Within r²SCAN, the Y-Ir-Au-Ga compound Y2IrAuGa4 (space group Amm2) is found to have a Fermi-level DOS including spin-orbit effects of 0.36 per eV per atom. the Sc-Au-Zn compound ScAu2Zn2 (space group P21/m) was studied in r²SCAN, where its electronic density of states at the Fermi level N(EF) equals 0.31 per eV per atom. K2UBr2Cl4 (space group C2/m) was studied in r²SCAN+U, where its Br NQCC (absolute value) equals 53.1 MHz, its maximum bromine nuclear quadrupole resonance (NQR) frequency equals 26.7 MHz, its EFG tensor eigenvalue Vzz for Cl equals 2.62 ×10²¹ V/m², its electric field gradient asymmetry η at the chlorine nucleus equals 0.12, its Cl NQCC (absolute value) equals 5.18 MHz and its maximum chlorine nuclear quadrupole resonance (NQR) frequency equals 2.59 MHz. Ti4Rh5Cu (space group P4/mmm) was studied in r²SCAN, where its mean Bader atomic volume of titanium equals 9.3 Å³, its mean Bader atomic volume of rhodium equals 18.9 Å³ and its mean Bader atomic volume of copper equals 11.6 Å³. Within r²SCAN, Cd2ZnTeO6 (space group R3) is found to have a cell volume per atom of 11.8 Å³ per atom. BaIrAuSb2 (space group P4/nmm) was studied in r²SCAN+rVV10, where its CIELAB lightness L* equals 71, its CIE 1976 a* coordinate equals 2, its colour coordinate b* equals 3 and its colour coordinate C* (CIELAB) equals 4. Within r²SCAN, Mg2InSi (magnesium indium silicide) (space group P21/m) is found to have an elastic stiffness constant C46 of -3.4 GPa. Within r²SCAN, ordered Hf0.2Zr0.8Ru (space group P4/mmm) is found to have a plasma frequency of 4.42 eV, a root mean square (RMS) electron velocity on the Fermi surface of 7.59 ×10⁵ m/s, a ρ0 × λ of 19.9 ×10⁻¹⁶ Ω m², a minimum plasma energy ħω_p of 4.23 eV, a max. plasma freq. of 4.51 eV and a ρ × λ (best axis) of 19.3 ×10⁻¹⁶ Ω m². Within r²SCAN+rVV10, Ba5As3H (space group P63/mcm) is found to have a mean Bader atomic volume of barium of 29.1 Å³, a mean Bader atomic volume of arsenic of 42.4 Å³ and a mean Bader atomic volume of hydrogen of 15.8 Å³. Zr7Co2Au2 (space group Imm2) was studied in r²SCAN, where its electronic density of states at the Fermi level N(EF) equals 0.78 per eV per atom. Within r²SCAN, the V-Mo-Ru compound V4MoRu (space group P4/mmm) is found to have an ε2^inter(0.5 eV) of 86, an ε2^inter(0.75 eV) of 59, an ε2^inter(1 eV) of 44, an ε2^inter(1.25 eV) of 37, an ε2^inter(1.5 eV) of 35 and an ε2^inter(2 eV) of 34. RbHo(SO4)2 (space group P-3) was studied in r²SCAN, where its cell volume per atom equals 16.4 Å³ per atom. Within r²SCAN, SmDyCF2 (space group P3m1) is found to have a distance between the nearest dysprosium and fluorine atoms of 2.37 Å, a distance between the nearest samarium and fluorine atoms of 2.45 Å and a distance between the nearest dysprosium and carbon atoms of 2.54 Å. the Ca-Au-Zn compound CaAu2Zn9 (space group I41/amd) was studied in r²SCAN, where its mean Bader atomic volume of calcium equals 14.7 Å³, its mean Bader atomic volume of gold equals 22.4 Å³ and its mean Bader atomic volume of zinc equals 15.2 Å³. Sc6Ga2CO (space group P4/mmm) was studied in r²SCAN, where its distance between the nearest scandium and carbon atoms equals 2.20 Å, its distance between the nearest scandium and oxygen atoms equals 2.20 Å and its distance between the nearest scandium and gallium atoms equals 3.08 Å. Within r²SCAN+rVV10, C20H20Cl2N2O4 (space group P-1) is found to have an EFG tensor eigenvalue Vzz for N of 2.30 ×10²¹ V/m², an electric field gradient asymmetry η at the nitrogen nucleus of 0.92, a N NQCC (absolute value) of 1.14 MHz, a maximum nitrogen nuclear quadrupole resonance (NQR) frequency of 1.11 MHz, an EFG tensor eigenvalue Vzz for Cl of 33.8 ×10²¹ V/m² and an electric field gradient asymmetry η at the chlorine nucleus of 0.14.